Relaxed structures from a DFT study of vanadium (V, which isn't a vacancy) on Ga's site in GaAlSb2 (P-4m2)

They can include metastable forms and reference structures, such as a clean host or a free molecule. Learned potentials proposed many of the starting structures, and made any amorphous part.

A periodic cell (Al12Ga11Sb24V, charge +2), relaxed in r2SCAN+rVV10:
48
Lattice="-4.3383 -8.6766 -6.1288 4.3383 -8.6766 6.1288 -8.6766 4.3383 6.1288" pbc="T T T"
V -4.354 -8.652 -6.063
Al -6.518 -6.529 -3.066
Sb -2.186 -13.003 -1.526
Sb -6.493 -8.687 -1.525
Sb -2.181 -8.675 -1.514
Sb -6.519 -4.348 -1.549
Sb -2.2 -4.33 -1.522
Ga -4.345 -12.998 0.001
Ga -4.346 -8.682 0.015
Ga -8.654 -4.358 0.028
Ga -4.366 -4.358 0.007
Sb 0.013 -15.131 1.475
Sb -4.346 -10.856 1.534
Sb 0 -10.819 1.544
Sb -8.676 -6.535 1.518
Sb -4.338 -6.517 1.519
Sb 0.003 -6.521 1.537
Sb -8.666 -2.168 1.511
Sb -4.343 -2.183 1.513
Sb -0.004 -2.174 1.455
Al -2.179 -10.852 3.062
Al -6.524 -10.834 3.054
Al -10.834 -6.492 3.06
Al -6.501 -6.504 3.052
Al -2.174 -6.5 3.057
Al -10.816 -2.177 3.065
Al -6.505 -2.191 3.06
Al -2.191 -2.169 3.067
Sb -6.465 -8.676 4.59
Sb -2.159 -8.676 4.579
Sb -6.504 -4.35 4.601
Sb -2.155 -4.339 4.59
Sb -6.489 -0.012 4.589
Sb -6.602 -13.028 4.675
Sb 2.215 -8.671 4.678
Ga -4.311 -8.675 6.13
Ga -8.653 -8.59 6.052
Ga -8.667 -4.332 6.108
Ga -4.328 -4.337 6.107
Ga -8.67 -0.066 6.061
Ga -4.33 -0.013 6.118
Ga -0.051 -8.675 6.173
Sb -4.33 -6.496 7.634
Sb -4.336 -2.187 7.636
Sb -0.004 -6.482 7.654
Al -6.482 -6.521 9.177
Al -2.182 -6.532 9.179
Al -6.485 -2.14 9.185

A periodic cell (Al12Ga11Sb24V, charge +2, atomic moments summing to 1.9 μB), relaxed in r2SCAN+rVV10:
48
Lattice="-4.3383 -8.6766 -6.1288 4.3383 -8.6766 6.1288 -8.6766 4.3383 6.1288" pbc="T T T"
Al -6.502 -6.502 -3.076
Sb -2.172 -13.008 -1.515
Sb -6.5 -8.68 -1.52
Sb -2.157 -8.675 -1.528
Sb -6.501 -4.342 -1.515
Sb -2.153 -4.337 -1.517
V -0.01 -17.336 0.012
Ga -4.321 -8.679 -0.03
Ga -8.658 -4.343 -0.017
Ga -4.324 -4.334 -0.03
Sb 0.001 -15.128 1.53
Sb -4.329 -10.846 1.527
Sb 0.002 -10.832 1.532
Sb -8.674 -6.518 1.527
Sb -4.326 -6.506 1.525
Sb 0.002 -6.516 1.531
Sb -8.679 -2.178 1.528
Sb -4.34 -2.178 1.534
Sb 0 -2.203 1.523
Al -6.496 -10.855 3.048
Al -10.849 -6.515 3.041
Al -6.499 -6.505 3.038
Al -10.846 -2.156 3.046
Al -6.508 -2.177 3.042
Al -2.165 -2.181 3.049
Al -2.163 -10.845 3.053
Al -2.162 -6.51 3.053
Sb -6.492 -13.019 4.614
Sb -6.516 -8.674 4.602
Sb -2.193 -8.683 4.618
Sb 2.133 -8.679 4.624
Sb -6.507 -4.342 4.617
Sb -2.176 -4.34 4.62
Sb -6.509 -0.014 4.604
Ga -4.357 -8.675 6.113
Ga -0.035 -8.672 6.128
Ga -8.68 -8.639 6.107
Ga -8.673 -4.334 6.119
Ga -4.338 -4.342 6.117
Ga 0.001 -4.341 6.108
Ga -8.666 -0.022 6.116
Ga -4.338 -0.012 6.099
Sb -4.342 -6.513 7.662
Sb -0.004 -6.505 7.669
Sb -4.341 -2.171 7.664
Al -6.509 -6.5 9.179
Al -2.168 -6.507 9.184
Al -6.512 -2.171 9.184

A periodic cell (Al12Ga11Sb24V, atomic moments summing to 1.9 μB), relaxed in r2SCAN+rVV10:
48
Lattice="-4.3383 -8.6766 -6.1288 4.3383 -8.6766 6.1288 -8.6766 4.3383 6.1288" pbc="T T T"
V -4.334 -8.671 -6.084
Al -2.168 -10.858 -3.063
Al -6.515 -6.496 -3.057
Sb -2.174 -13.026 -1.528
Sb -6.501 -8.679 -1.535
Sb -2.167 -8.672 -1.54
Sb -6.507 -4.332 -1.522
Sb -2.166 -4.321 -1.522
Ga -4.331 -8.674 -0.01
Ga -8.671 -4.34 0.001
Ga -4.335 -4.334 0.001
Sb -0.001 -15.135 1.539
Sb -4.333 -10.841 1.51
Sb -0.003 -10.837 1.517
Sb -8.676 -6.513 1.519
Sb -4.335 -6.508 1.513
Sb 0 -6.521 1.518
Sb -8.679 -2.167 1.518
Sb -4.338 -2.167 1.519
Sb -0.004 -2.214 1.535
Al -6.499 -10.849 3.051
Al -2.172 -10.85 3.061
Al -6.505 -6.508 3.057
Al -2.171 -6.509 3.061
Al -6.508 -2.172 3.056
Al -2.176 -2.186 3.075
Al -10.841 -2.148 3.068
Sb -6.508 -13.013 4.602
Sb -6.503 -8.68 4.588
Sb -2.173 -8.681 4.592
Sb 2.173 -8.679 4.609
Sb -2.18 -4.351 4.609
Sb -6.506 -4.34 4.593
Sb -6.5 0 4.589
Ga -8.675 -8.655 6.107
Ga -4.338 -8.679 6.12
Ga -0.008 -8.679 6.122
Ga -8.677 -4.339 6.114
Ga -4.346 -4.344 6.134
Ga -0.003 -4.336 6.127
Ga -8.667 -0.023 6.114
Ga -4.334 -0.001 6.12
Sb -4.339 -6.515 7.646
Sb -0.001 -6.508 7.643
Sb -4.338 -2.169 7.643
Al -6.51 -6.504 9.183
Al -2.166 -6.505 9.184
Al -6.508 -2.174 9.185

A periodic cell (Al12Ga11Sb24V, charge -2, atomic moments summing to 2.9 μB), relaxed in r2SCAN+rVV10:
48
Lattice="-4.3383 -8.6766 -6.1288 4.3383 -8.6766 6.1288 -8.6766 4.3383 6.1288" pbc="T T T"
Al -6.473 -6.471 -3.065
Al -2.176 -10.88 -3.04
Al -2.183 -6.455 -3.041
Sb -2.147 -8.667 -1.552
Sb -2.166 -13.057 -1.524
Sb -6.509 -8.665 -1.541
Sb -6.465 -4.311 -1.513
Sb -2.129 -4.291 -1.509
Ga -0.03 -13.097 0.048
Ga -8.665 -8.676 0.006
Ga -4.321 -8.669 -0.028
Ga -0.008 -8.676 -0.004
Ga -8.647 -4.328 -0.022
Ga -4.302 -4.308 0.006
Ga 0.019 -4.269 0.055
Sb -0.008 -10.866 1.485
Sb -4.331 -10.842 1.484
Sb -8.682 -6.498 1.525
Sb -4.344 -6.503 1.509
Sb -0.02 -6.493 1.489
Sb -8.688 -2.171 1.536
Sb -4.322 -2.143 1.526
Sb 0.02 -15.257 1.554
Sb 0.027 -2.113 1.565
Al -2.169 -10.843 3.05
Al -6.48 -10.878 3.051
Al 2.136 -10.82 3.052
Al -6.517 -6.525 3.067
Al -2.18 -6.511 3.058
Al 2.127 -6.539 3.051
Al -6.503 -2.151 3.06
Al -2.137 -2.184 3.072
Sb -6.449 -13.014 4.591
Sb -6.55 -8.701 4.599
Sb -2.233 -8.679 4.59
Sb 2.12 -8.679 4.574
Sb -2.19 -4.355 4.614
Sb -6.511 -4.337 4.591
Sb -6.503 0.014 4.606
Ga -4.386 -8.685 6.129
Ga -0.028 -8.685 6.068
Ga -4.35 -4.353 6.145
Ga -0.001 -4.37 6.128
Sb 0.021 -6.542 7.639
Sb -4.343 -6.521 7.667
Sb -4.346 -2.175 7.661
Al -2.132 -6.482 9.187
V -4.341 -4.352 12.168

A periodic cell (Al12Ga11Sb24V, charge -1, atomic moments summing to 2.4 μB), relaxed in r2SCAN+rVV10:
48
Lattice="-4.3383 -8.6766 -6.1288 4.3383 -8.6766 6.1288 -8.6766 4.3383 6.1288" pbc="T T T"
Al -2.211 -10.866 -3.059
Al -2.209 -6.462 -3.053
Al -6.532 -6.465 -3.024
Sb -2.159 -8.663 -1.552
Sb -2.162 -13.036 -1.53
Sb -6.521 -8.669 -1.531
Sb -6.504 -4.304 -1.492
Sb -2.154 -4.311 -1.507
Ga -0.011 -13.054 0.03
Ga -4.329 -8.658 -0.033
Ga -0.009 -8.679 -0.005
V -12.849 -4.326 -0.013
Ga -8.678 -4.322 0.003
Ga -4.325 -4.32 0.016
Ga 0.005 -4.307 0.038
Sb 0.008 -10.851 1.512
Sb -4.313 -10.828 1.472
Sb -8.708 -6.506 1.52
Sb -4.349 -6.508 1.518
Sb 0.002 -6.514 1.516
Sb -8.711 -2.157 1.53
Sb -4.346 -2.155 1.532
Sb -0.053 -15.191 1.579
Sb -0.052 -2.154 1.563
Al -6.474 -10.831 3.004
Al -2.167 -10.845 3.053
Al 2.162 -10.824 3.074
Al -6.531 -6.517 3.06
Al -2.174 -6.513 3.059
Al 2.159 -6.55 3.081
Al -6.528 -2.16 3.058
Al -2.191 -2.196 3.102
Sb -6.396 -13.019 4.464
Sb -6.527 -8.694 4.592
Sb -2.167 -8.682 4.589
Sb 2.241 -8.694 4.645
Sb -2.197 -4.364 4.625
Sb -6.517 -4.339 4.59
Sb -6.521 0.01 4.597
Ga -4.346 -8.688 6.105
Ga 0.038 -8.698 6.077
Ga -4.36 -4.354 6.145
Ga 0.002 -4.356 6.12
Ga -4.349 0 6.124
Sb -4.353 -6.534 7.645
Sb 0.025 -6.54 7.617
Sb -4.352 -2.169 7.647
Al -2.141 -6.531 9.133

A periodic cell (Al12Ga11Sb24V, charge +1, atomic moments summing to 1.3 μB), relaxed in r2SCAN+rVV10:
48
Lattice="-4.3383 -8.6766 -6.1288 4.3383 -8.6766 6.1288 -8.6766 4.3383 6.1288" pbc="T T T"
Al -6.504 -6.501 -3.068
Sb -2.171 -13.014 -1.524
Sb -6.503 -8.679 -1.529
Sb -2.157 -8.675 -1.534
Sb -6.502 -4.341 -1.521
Sb -2.153 -4.332 -1.523
V -0.008 -17.339 0.012
Ga -4.325 -8.678 -0.024
Ga -8.66 -4.343 -0.006
Ga -4.325 -4.334 -0.019
Sb 0.001 -15.139 1.527
Sb -4.331 -10.845 1.519
Sb 0.001 -10.834 1.523
Sb -8.673 -6.516 1.525
Sb -4.328 -6.509 1.516
Sb 0.004 -6.513 1.523
Sb -8.678 -2.175 1.526
Sb -4.338 -2.174 1.528
Sb 0 -2.192 1.523
Al -6.498 -6.506 3.048
Al -6.499 -10.853 3.051
Al -2.165 -10.85 3.058
Al -10.849 -6.514 3.052
Al -2.163 -6.508 3.057
Al -10.847 -2.155 3.056
Al -6.507 -2.176 3.051
Al -2.167 -2.182 3.061
Sb -6.499 -13.019 4.611
Sb -6.513 -8.677 4.596
Sb -2.187 -8.684 4.602
Sb 2.14 -8.678 4.622
Sb -6.507 -4.343 4.608
Sb -2.176 -4.343 4.612
Sb -6.507 -0.008 4.598
Ga -4.351 -8.679 6.117
Ga -0.035 -8.674 6.134
Ga -8.681 -8.647 6.11
Ga -8.674 -4.333 6.124
Ga -4.339 -4.346 6.124
Ga 0.002 -4.338 6.117
Ga -8.666 -0.014 6.122
Ga -4.338 -0.007 6.112
Sb -4.344 -6.516 7.655
Sb -0.003 -6.502 7.661
Sb -4.341 -2.174 7.653
Al -6.511 -6.502 9.183
Al -2.169 -6.509 9.185
Al -6.51 -2.171 9.186

A periodic cell (Al24Ga23Sb48V, atomic moments summing to 1.9 μB), relaxed in r2SCAN+rVV10:
96
Lattice="8.6766 0 -12.2576 4.3383 13.0149 -6.1288 8.6766 4.3383 12.2576" pbc="T T T"
Al 10.844 10.838 -15.317
Sb 10.843 8.674 -13.774
Sb 10.849 13.016 -13.785
Sb 15.186 13.015 -13.788
V 8.678 0.003 -12.254
Ga 8.682 4.361 -12.263
Ga 8.675 8.675 -12.256
Ga 13.017 8.675 -12.255
Ga 8.683 13.015 -12.259
Ga 13.019 13.013 -12.261
Sb 8.677 2.196 -10.731
Sb 8.676 6.516 -10.726
Sb 13.017 6.505 -10.735
Sb 8.681 10.843 -10.74
Sb 13.016 10.846 -10.736
Sb 17.349 15.179 -10.742
Al 6.507 2.179 -9.189
Al 10.847 2.18 -9.189
Al 10.849 6.512 -9.193
Al 6.513 10.848 -9.199
Al 10.848 10.849 -9.195
Al 15.186 10.848 -9.195
Sb 6.511 8.68 -7.653
Sb 10.846 8.682 -7.655
Sb 15.187 8.681 -7.654
Sb 6.526 13.016 -7.655
Sb 10.858 13.017 -7.654
Sb 15.191 13.017 -7.654
Sb 6.509 4.346 -7.65
Sb 10.851 4.346 -7.649
Ga 4.34 4.336 -6.131
Ga 8.68 4.338 -6.128
Ga 13.018 4.341 -6.124
Ga 4.342 8.659 -6.129
Ga 8.68 8.677 -6.129
Ga 13.017 8.68 -6.135
Ga 8.695 13.016 -6.128
Ga 13.024 13.016 -6.13
Ga 17.358 13.014 -6.13
Sb 4.342 2.171 -4.611
Sb 8.679 2.167 -4.609
Sb 4.34 6.497 -4.602
Sb 8.676 6.508 -4.606
Sb 13.012 6.515 -4.609
Sb 4.338 10.827 -4.601
Sb 8.677 10.845 -4.605
Sb 13.016 10.847 -4.609
Sb 17.35 10.846 -4.607
Sb 13.013 15.184 -4.606
Sb 17.353 15.181 -4.605
Al 2.175 2.17 -3.07
Al 6.51 2.171 -3.067
Al 10.846 2.171 -3.065
Al 6.51 6.509 -3.062
Al 10.845 6.513 -3.064
Al 15.178 6.511 -3.068
Al 6.508 10.838 -3.06
Al 10.847 10.845 -3.065
Al 15.182 10.849 -3.064
Al 19.52 10.85 -3.067
Al 15.183 15.186 -3.065
Sb 2.172 4.341 -1.53
Sb 6.507 4.338 -1.525
Sb 10.835 4.342 -1.526
Sb 15.167 4.341 -1.526
Sb 6.512 8.674 -1.516
Sb 10.848 8.678 -1.521
Sb 15.187 8.68 -1.524
Sb 10.847 13.016 -1.527
Sb 15.183 13.018 -1.523
Ga 4.339 4.337 -0.002
Ga 8.672 4.337 0.001
Ga 12.998 4.336 0.001
Ga 8.681 8.673 0.005
Ga 13.019 8.675 0.001
Ga 8.677 13.012 -0.007
Ga 13.014 13.015 -0.001
Sb 4.34 2.171 1.524
Sb 8.677 6.504 1.526
Sb 13.014 6.506 1.524
Sb 8.678 10.846 1.521
Sb 13.011 10.846 1.521
Sb 13.014 15.184 1.523
Al 6.507 2.173 3.066
Al 6.507 6.51 3.066
Al 10.846 6.508 3.066
Al 10.845 10.848 3.065
Al 15.179 10.85 3.064
Al 10.838 15.187 3.059
Sb 6.51 4.342 4.608
Sb 10.85 4.339 4.606
Sb 10.847 8.678 4.606
Sb 10.85 13.018 4.605
Ga 8.681 4.338 6.129
Ga 8.678 8.674 6.129
Sb 8.677 6.506 7.654

A periodic cell (Al24Ga23Sb48V, charge -1, atomic moments summing to 2.4 μB), relaxed in r2SCAN+rVV10:
96
Lattice="8.6766 0 -12.2576 4.3383 13.0149 -6.1288 8.6766 4.3383 12.2576" pbc="T T T"
Al 10.888 10.833 -15.346
Sb 10.858 8.666 -13.798
Sb 10.852 13.005 -13.795
Sb 15.181 13.008 -13.8
Ga 8.704 8.678 -12.282
Ga 13.021 8.672 -12.264
Ga 8.696 13.017 -12.26
Ga 13.019 13.015 -12.268
V 8.777 0.153 -12.227
Ga 8.672 4.362 -12.223
Sb 8.713 10.83 -10.772
Sb 8.682 6.541 -10.733
Sb 13.017 6.504 -10.736
Sb 13.029 10.844 -10.739
Sb 17.36 15.171 -10.738
Sb 8.628 2.285 -10.609
Al 10.837 2.196 -9.171
Al 6.515 6.515 -9.189
Al 10.849 6.513 -9.191
Al 6.555 10.804 -9.244
Al 10.859 10.849 -9.2
Al 15.195 10.844 -9.192
Al 6.469 2.209 -9.134
Sb 10.846 8.684 -7.651
Sb 6.556 12.941 -7.731
Sb 10.875 13.017 -7.652
Sb 6.485 4.372 -7.617
Sb 10.87 4.357 -7.629
Sb 6.502 8.674 -7.649
Sb 15.19 8.676 -7.645
Sb 15.209 13.015 -7.649
Ga 8.682 13.002 -6.166
Ga 8.681 4.343 -6.131
Ga 13.026 4.346 -6.103
Ga 4.333 4.354 -6.103
Ga 4.343 8.691 -6.092
Ga 8.672 8.679 -6.129
Ga 13.015 8.677 -6.127
Ga 13.038 13.018 -6.132
Ga 17.379 13.024 -6.123
Sb 4.339 10.894 -4.657
Sb 4.346 2.175 -4.613
Sb 8.687 2.169 -4.609
Sb 4.333 6.507 -4.59
Sb 8.678 6.509 -4.6
Sb 13.025 6.52 -4.59
Sb 8.672 10.849 -4.605
Sb 13.021 10.848 -4.605
Sb 17.357 10.848 -4.601
Sb 13.016 15.184 -4.599
Sb 17.367 15.196 -4.602
Al 2.189 2.13 -3.064
Al 6.514 2.168 -3.07
Al 10.855 2.173 -3.063
Al 2.171 6.484 -3.053
Al 6.507 6.506 -3.057
Al 10.847 6.509 -3.058
Al 6.472 10.832 -3.089
Al 10.842 10.842 -3.07
Al 15.188 10.84 -3.058
Al 15.195 15.188 -3.066
Al 15.181 6.473 -3.036
Sb 2.154 4.311 -1.518
Sb 6.503 4.333 -1.519
Sb 10.847 4.34 -1.514
Sb 15.237 4.318 -1.497
Sb 6.521 8.68 -1.52
Sb 10.855 8.678 -1.515
Sb 15.195 8.67 -1.518
Sb 10.849 13.01 -1.526
Sb 15.192 13.017 -1.526
Ga 4.327 4.327 0.002
Ga 8.675 4.335 0.002
Ga 13.047 4.34 -0.028
Ga 8.683 8.673 0.007
Ga 13.027 8.674 0.009
Ga 8.667 13.011 -0.014
Ga 13.021 13.015 0
Sb 4.321 2.152 1.517
Sb 8.678 6.503 1.532
Sb 13.016 6.5 1.527
Sb 8.688 10.847 1.523
Sb 13.02 10.847 1.528
Sb 13.02 15.174 1.528
Al 6.493 2.166 3.06
Al 6.506 6.504 3.071
Al 10.851 6.507 3.069
Al 10.852 10.85 3.075
Al 10.844 15.203 3.074
Sb 6.512 4.334 4.614
Sb 10.854 4.339 4.614
Sb 10.85 8.676 4.613
Sb 10.868 13.021 4.608
Ga 8.685 4.334 6.141
Ga 8.683 8.67 6.143
Sb 8.677 6.503 7.668

A periodic cell (Al12Ga11Sb24V, net moment 2 μB), relaxed in HSE06:
48
Lattice="-4.3383 -8.6766 -6.1288 4.3383 -8.6766 6.1288 -8.6766 4.3383 6.1288" pbc="T T T"
V -4.335 -8.673 -6.08
Al -6.513 -6.496 -3.056
Sb -2.177 -13.028 -1.535
Sb -6.504 -8.681 -1.542
Sb -2.165 -8.671 -1.546
Sb -6.505 -4.331 -1.527
Sb -2.17 -4.323 -1.529
Ga -4.333 -8.671 -0.012
Ga -8.673 -4.338 -0.001
Ga -4.336 -4.336 0.005
Sb -0.002 -15.132 1.543
Sb -4.334 -10.839 1.513
Sb 0 -10.839 1.526
Sb -8.677 -6.51 1.522
Sb -4.332 -6.51 1.522
Sb -0.001 -6.518 1.522
Sb -8.676 -2.169 1.526
Sb -4.338 -2.164 1.523
Sb -0.001 -2.217 1.543
Al -2.172 -10.85 3.058
Al -6.497 -10.849 3.052
Al -10.842 -6.519 3.067
Al -6.505 -6.508 3.054
Al -2.168 -6.508 3.063
Al -6.506 -2.171 3.057
Al -2.176 -2.187 3.072
Al -10.841 -2.149 3.065
Sb -6.512 -13.015 4.595
Sb -6.502 -8.679 4.582
Sb -2.176 -8.683 4.585
Sb 2.175 -8.678 4.604
Sb -6.51 -4.342 4.586
Sb -2.179 -4.349 4.604
Sb -6.499 0.001 4.583
Ga -8.677 -8.652 6.105
Ga -4.339 -8.681 6.125
Ga -0.01 -8.677 6.12
Ga -8.677 -4.341 6.118
Ga -4.348 -4.341 6.132
Ga -0.004 -4.338 6.131
Ga -8.669 -0.02 6.112
Ga -4.335 -0.003 6.124
Sb -4.34 -6.512 7.649
Sb 0.002 -6.51 7.651
Sb -4.335 -2.172 7.651
Al -6.508 -6.504 9.184
Al -2.166 -6.505 9.182
Al -6.508 -2.174 9.183

A periodic cell (Al12Ga11Sb24V, charge -1, net moment 3 μB), relaxed in HSE06:
48
Lattice="-4.3383 -8.6766 -6.1288 4.3383 -8.6766 6.1288 -8.6766 4.3383 6.1288" pbc="T T T"
Al -2.213 -10.873 -3.058
Al -2.207 -6.457 -3.052
Al -6.531 -6.47 -3.03
Sb -2.16 -8.665 -1.565
Sb -2.159 -13.038 -1.529
Sb -6.518 -8.668 -1.53
Sb -6.498 -4.31 -1.499
Sb -2.147 -4.31 -1.507
Ga -0.015 -13.057 0.038
Ga -4.322 -8.656 -0.034
Ga -0.017 -8.676 -0.002
V -12.846 -4.324 -0.027
Ga -8.672 -4.325 -0.005
Ga -4.321 -4.322 0.012
Ga 0.003 -4.303 0.045
Sb 0.007 -10.85 1.509
Sb -4.31 -10.825 1.477
Sb -8.704 -6.504 1.527
Sb -4.349 -6.505 1.522
Sb 0.002 -6.51 1.518
Sb -8.712 -2.158 1.527
Sb -4.349 -2.159 1.537
Sb -0.047 -15.183 1.593
Sb -0.051 -2.16 1.574
Al -6.473 -10.829 3.002
Al -2.162 -10.844 3.055
Al 2.155 -10.824 3.076
Al -6.528 -6.516 3.064
Al -2.173 -6.516 3.06
Al 2.154 -6.55 3.083
Al -6.532 -2.161 3.06
Al -2.188 -2.193 3.1
Sb -6.37 -13.017 4.441
Sb -6.535 -8.694 4.59
Sb -2.174 -8.683 4.595
Sb 2.22 -8.694 4.624
Sb -2.197 -4.364 4.619
Sb -6.521 -4.338 4.593
Sb -6.524 0.007 4.597
Ga -4.355 -8.68 6.109
Ga 0.035 -8.7 6.076
Ga -4.36 -4.358 6.146
Ga 0.002 -4.351 6.12
Ga -4.351 0 6.129
Sb 0.022 -6.542 7.614
Sb -4.353 -6.531 7.66
Sb -4.354 -2.173 7.652
Al -2.135 -6.533 9.136

A periodic cell (Al12Ga11Sb24V, charge -2, net moment 4 μB), relaxed in HSE06:
48
Lattice="-4.3383 -8.6766 -6.1288 4.3383 -8.6766 6.1288 -8.6766 4.3383 6.1288" pbc="T T T"
Al -6.465 -6.471 -3.07
Al -2.185 -10.888 -3.043
Al -2.193 -6.45 -3.044
Sb -2.152 -8.668 -1.567
Sb -2.156 -13.059 -1.522
Sb -6.503 -8.664 -1.545
Sb -6.474 -4.314 -1.513
Sb -2.116 -4.291 -1.512
Ga -8.666 -8.678 0.003
Ga -4.316 -8.665 -0.03
Ga -0.016 -8.675 -0.005
Ga -8.653 -4.322 -0.018
Ga -4.298 -4.31 -0.005
Ga -0.03 -13.098 0.064
Ga 0.018 -4.268 0.065
Sb -0.01 -10.861 1.485
Sb -4.328 -10.837 1.488
Sb -8.685 -6.501 1.529
Sb -4.344 -6.497 1.512
Sb -0.019 -6.497 1.491
Sb -8.691 -2.163 1.541
Sb -4.32 -2.156 1.534
Sb 0.02 -15.253 1.558
Sb 0.025 -2.12 1.57
Al -6.476 -10.879 3.054
Al -2.166 -10.843 3.052
Al 2.129 -10.819 3.053
Al -6.516 -6.523 3.069
Al -2.178 -6.515 3.06
Al 2.126 -6.539 3.052
Al -2.128 -2.185 3.069
Al -6.503 -2.15 3.062
Sb -6.436 -13.013 4.576
Sb -6.557 -8.7 4.597
Sb -2.225 -8.682 4.595
Sb 2.102 -8.679 4.553
Sb -2.199 -4.355 4.61
Sb -6.511 -4.335 4.593
Sb -6.509 0.017 4.604
Ga -4.388 -8.68 6.128
Ga -0.018 -8.69 6.074
Ga -0.001 -4.363 6.121
Ga -4.353 -4.36 6.154
Sb 0.026 -6.538 7.636
Sb -4.343 -6.527 7.683
Sb -4.344 -2.175 7.667
Al -2.124 -6.478 9.188
V -4.347 -4.355 12.152

A periodic cell (Al12Ga11Sb24V, charge +2, net moment 2 μB), relaxed in HSE06:
48
Lattice="-4.3383 -8.6766 -6.1288 4.3383 -8.6766 6.1288 -8.6766 4.3383 6.1288" pbc="T T T"
Al -6.504 -6.499 -3.076
Sb -2.17 -13.008 -1.515
Sb -6.503 -8.68 -1.527
Sb -2.159 -8.677 -1.532
Sb -6.502 -4.342 -1.516
Sb -2.153 -4.339 -1.525
V -0.01 -17.338 0.013
Ga -4.325 -8.68 -0.034
Ga -8.659 -4.342 -0.016
Ga -4.321 -4.331 -0.031
Sb -0.001 -15.123 1.543
Sb -4.329 -10.844 1.535
Sb 0.001 -10.832 1.536
Sb -8.672 -6.518 1.536
Sb -4.328 -6.506 1.528
Sb 0.002 -6.516 1.535
Sb -8.677 -2.176 1.535
Sb -4.338 -2.176 1.54
Sb 0 -2.217 1.533
Al -6.496 -10.852 3.049
Al -10.85 -6.517 3.042
Al -6.497 -6.507 3.039
Al -10.846 -2.157 3.045
Al -6.507 -2.176 3.043
Al -2.163 -2.183 3.049
Al -2.162 -10.846 3.053
Al -2.163 -6.508 3.051
Al 2.163 -6.507 3.054
Sb -6.48 -13.017 4.597
Sb -6.516 -8.672 4.6
Sb -2.193 -8.681 4.612
Sb 2.126 -8.676 4.606
Sb -6.511 -4.343 4.611
Sb -2.179 -4.341 4.619
Sb -6.505 -0.015 4.601
Ga -4.355 -8.673 6.113
Ga -0.034 -8.672 6.118
Ga -8.677 -8.64 6.111
Ga -8.676 -4.335 6.118
Ga -4.345 -4.343 6.114
Ga 0 -4.341 6.109
Ga -8.667 -0.026 6.109
Ga -4.334 -0.01 6.101
Sb -4.342 -6.513 7.672
Sb -0.004 -6.508 7.673
Sb -4.341 -2.17 7.671
Al -6.512 -6.499 9.18
Al -2.166 -6.508 9.186

A periodic cell (Al12Ga11Sb24V, net moment 2 μB), relaxed in DD-RSH-CAM:
48
Lattice="-4.3383 -8.6766 -6.1288 4.3383 -8.6766 6.1288 -8.6766 4.3383 6.1288" pbc="T T T"
V -4.335 -8.669 -6.081
Al -6.518 -6.493 -3.054
Sb -2.168 -8.675 -1.552
Sb -2.173 -13.027 -1.538
Sb -6.502 -8.676 -1.544
Sb -6.508 -4.331 -1.526
Sb -2.164 -4.32 -1.533
Ga -4.331 -8.671 -0.011
Ga -8.677 -4.338 -0.002
Ga -4.333 -4.334 0.001
Sb -4.33 -10.84 1.517
Sb -0.002 -10.844 1.519
Sb -8.674 -6.512 1.526
Sb -4.336 -6.507 1.524
Sb 0.001 -6.514 1.522
Sb -8.678 -2.167 1.527
Sb -4.336 -2.166 1.528
Sb 0.002 -15.131 1.569
Sb -0.001 -2.217 1.56
Al -6.497 -10.852 3.048
Al -2.169 -10.85 3.06
Al -10.84 -6.522 3.069
Al -6.505 -6.508 3.059
Al -2.169 -6.51 3.061
Al -6.507 -2.17 3.057
Al -2.176 -2.185 3.078
Al -10.835 -2.148 3.073
Sb -6.5 -13.013 4.58
Sb -6.505 -8.684 4.577
Sb -2.178 -8.681 4.584
Sb 2.163 -8.679 4.585
Sb -2.183 -4.351 4.6
Sb -6.508 -4.338 4.585
Sb -6.499 0.001 4.578
Ga -8.676 -8.666 6.105
Ga -4.342 -8.678 6.123
Ga -0.007 -8.68 6.114
Ga -8.68 -4.338 6.116
Ga -4.348 -4.346 6.136
Ga -0.004 -4.339 6.128
Ga -8.668 -0.013 6.11
Ga -4.334 -0.003 6.123
Sb 0.001 -6.514 7.649
Sb -4.34 -6.516 7.661
Sb -4.339 -2.171 7.655
Al -6.513 -6.504 9.182
Al -2.161 -6.504 9.183
Al -6.511 -2.174 9.184

A periodic cell (Al12Ga11Sb24V, charge -1, net moment 3 μB), relaxed in DD-RSH-CAM:
48
Lattice="-4.3383 -8.6766 -6.1288 4.3383 -8.6766 6.1288 -8.6766 4.3383 6.1288" pbc="T T T"
Al -2.213 -10.877 -3.053
Al -6.535 -6.466 -3.024
Al -2.207 -6.452 -3.046
Sb -2.158 -8.665 -1.574
Sb -2.156 -13.041 -1.533
Sb -6.519 -8.669 -1.535
Sb -6.495 -4.306 -1.502
Sb -2.144 -4.306 -1.51
Ga -0.014 -13.052 0.04
Ga -4.32 -8.654 -0.037
Ga -0.017 -8.676 -0.004
V -12.833 -4.323 -0.03
Ga -8.667 -4.325 -0.001
Ga -4.317 -4.322 0.013
Ga 0.004 -4.308 0.048
Sb -4.306 -10.823 1.479
Sb 0.004 -10.848 1.512
Sb -8.707 -6.505 1.535
Sb -4.35 -6.506 1.528
Sb -0.001 -6.513 1.522
Sb -8.715 -2.157 1.535
Sb -4.35 -2.159 1.544
Sb -0.048 -15.164 1.611
Sb -0.051 -2.178 1.592
Al -6.47 -10.822 2.995
Al -2.162 -10.843 3.054
Al 2.149 -10.825 3.073
Al -6.529 -6.515 3.063
Al -2.173 -6.515 3.059
Al 2.148 -6.549 3.081
Al -6.533 -2.162 3.06
Al -2.192 -2.197 3.105
Sb -6.343 -13.018 4.414
Sb -6.537 -8.693 4.584
Sb -2.177 -8.682 4.587
Sb 2.205 -8.694 4.608
Sb -2.198 -4.367 4.617
Sb -6.52 -4.338 4.586
Sb -6.525 0.006 4.592
Ga -4.356 -8.682 6.109
Ga 0.029 -8.702 6.074
Ga -4.362 -4.358 6.148
Ga 0.004 -4.351 6.12
Ga -4.351 0 6.129
Sb 0.025 -6.543 7.617
Sb -4.357 -6.533 7.665
Sb -4.357 -2.172 7.659
Al -2.134 -6.54 9.129
